{"formula": "rutile SnO2", "sg": "P42/mnm", "case": "Co on Sn's site, charge 0, spin 1/2, about D2h symmetry, nucleus: Sn with 6 O at 2.06 to 2.09 Å, 3.68 Å from the atom with the most spin, mean of 4 alike", "xc": "DD-PBE0 on HSE06 geometries", "remark": "the isotropic part lacks core polarization", "isotropic component of the tin-119 hyperfine tensor [MHz]": -44.8, "A_dip(¹¹⁹Sn) (A∥ = A_iso + 2A_dip) [MHz]": -0.28}
{"formula": "quartz (SiO₂)", "sg": "#154", "case": "Cu–Sn defect pair (Cuᵢ–Sn_Si), charge 0, spin 1/2, about C1 symmetry, nucleus: Sn with 4 O at 1.96 to 2.11 Å, part of the defect and with the most spin", "xc": "DD-PBE0 on HSE06 geometries", "remark": "this charge is never the stable one; the isotropic part lacks core polarization", "isotropic component of the tin-119 hyperfine tensor [MHz]": -15796, "A_dip(¹¹⁹Sn) (A∥ = A_iso + 2A_dip) [MHz]": -232}